| crystal | space group | functional | result | expt. |
|---|---|---|---|---|
| Rb3SbH2 | P-1, No. 2 | r²SCAN+rVV10 | hole mass (along b) 1.4 m_e; hole mass (along a) 5.8 m_e | - |
| AgCd2GaS4 | Pmn21, No. 31 | r2SCAN meta-GGA | shear modulus 18.6 GPa; Young's modulus 50.8 GPa; Poisson ratio 0.37; density 4.69 g/cm³; hydrostatic bulk modulus 62.7 GPa; universal anisotropy index 0.20 | density 4.7557 g/cm³ (orthorhombic, X-ray density) |
| AgSc2InTe4 | Cmcm, No. 63 | r²SCAN+rVV10 | reflectance (450 nm) 44 %; reflectance (550 nm) 45 %; reflectance (633 nm) 47 %; reflectance (650 nm) 46 % | - |
| TiMn2 | P63/mmc | r2SCAN meta-GGA | states at the Fermi level per eV per atom of its element (Ti 3d) 0.61; states at the Fermi level per eV per atom of its element (Mn 3d) 0.37 | - |